Computed values

r2SCAN+rVV10 run on TlNiGaF6(11-20) surface (P312, #149), thickness t = 5.2 Å finished: magnetic moment = 0.22 μB/atom
HSE06 run on dichromium boride, slab model of the (010) surface, slab thickness of about 7 Å finished: work function Φ = 3.84 eV
HSEsol run on AuCu4Sn3 (Pmm2, #25), neutral Sn on the Au site (Sn_Au), calculated in a cell of 32 atoms finished: electronic DOS in a window of about ±0.4 eV centered on the Fermi energy = 0.290 states/eV per atom
HSEsol run on Hf2TiV2S10 (P-3m1, #164), neutral S vacancy (Vac_S) (site 2 of 5), calculated in a cell of 45 atoms finished: net spin magnetization integrated over the cell = 8 μB, largest single-site spin moment (m_max) = 1.199 μB
PBEsol run on Cd6S5Se (P1), Cl substituting for S (site 2 of 3), 1 in 15 finished: calculated widest band gap in the vicinity of the Fermi level = 0.869 eV, calculated gap between the highest occupied and lowest unoccupied levels = 0.000 eV
EAM (force field) run on FeCo3Ni3 (P63/m, #176) finished: polycrystalline shear modulus in the Voigt-Reuss-Hill approximation = 63.77 GPa, Hill-averaged Young's modulus = 169.6 GPa, second-order elastic constant C11 = 266.0 GPa, second-order elastic constant C12 = 150.3 GPa, second-order elastic constant C13 = 91.38 GPa, second-order elastic constant C33 = 294.7 GPa
HISS+SOC run on cadmium metastannate (R3c, #161) finished: me* = 0.24 m_0
HSE06 run on KSrBrI2 (Cmcm) finished: E_form = -1.99 eV per atom
v2-sregTM run on AuAg8 (I4/mmm), (110) surface, 6.1 Å film finished: work function Φ = 4.34 eV
PBEsol run on Cu3PS4 (Pmn21), Hg substituting for Cu (site 1 of 2), 1 in 12 finished: substitutional energy = 1.73 eV
r2SCAN+rVV10+SOC run on WSnS4 (Pmmn), sheet, 4 layers finished: electronic DOS in a window of about ±0.2 eV centered on the Fermi energy = 0.252 states/eV per atom
r2SCAN+SOC run on Zr6NbC7 (R-3m, #166) finished: electronic DOS in a window of about ±0.4 eV centered on the Fermi energy = 0.196 states/eV per atom
mBEEF run on Cd2Zn2S3Se(11-20) surface (R3m, #160), thickness t = 10.0 Å finished: E_vac − E_CBM = 4.01 eV
PET-MAD-S 1.6 (machine-learned potential) run on platinum sesquisulfide (C2/m, #12), S-site B (B_S) (site 3 of 3), sublattice concentration 1/18 (remark: doubtful: it includes the strain energy of another functional's geometry) finished: substitutional energy = 0.76 eV
AM05 run on HfTa3Si2 (Fmm2), (110) surface, 6.6 Å film finished: calculated VBM–CBM gap = 0.00 eV
PBEsol run on ZrRuIr2 (P4/mmm) finished: electronic DOS in a window of about ±0.4 eV centered on the Fermi energy = 0.954 states/eV per atom
HSE06 run on quadruple perovskite AgCu3V4O12, neutral Ag on the vanadium site (Ag_V), calculated in a cell of 40 atoms (remark: doubtful: a missing or small moment may come from starting with too little spin, or none) finished: electronic DOS in a window of about ±0.4 eV centered on the Fermi energy = 0.290 states/eV per atom
r²SCAN run on TaMoS2Se2 (P2/m) (remark: doubtful: it includes the strain energy of another functional's geometry) finished: E_form = -0.95 eV per atom
optPBE-vdW run on La2Pt3HgSn4 (P-4m2, #115) finished: electronic DOS in a window of about ±0.4 eV centered on the Fermi energy = 0.444 states/eV per atom
HSE06 run on Sc3Sb2S(11-20) surface (P-3m1, #164), thickness t = 3.9 Å finished: work function Φ = 3.69 eV
LDA run on Ti3Nb2Al2(0001) surface (R-3m, #166), thickness t = 20.0 Å finished: work function Φ = 3.48 eV
r²SCAN run on gamma-titanium monoaluminide (P4/mmm, #123), Al-site Ge (Ge_Al), sublattice concentration 1/16 finished: lattice constant a = 2.810 Å, lattice constant c = 4.055 Å, average of the 12 shortest interatomic distances from the doping site = 2.821 Å, atomic volume change ΔΩ/Ω0 = -0.374 %
HSE06 run on BeZnTe2 (Pna21), (010) surface, 12.4 Å film finished: surface energy = 0.30 J m⁻²
PBEsol run on Pd5Al6(010) surface (C2/m, #12), thickness t = 12.6 Å finished: work function Φ = 4.73 eV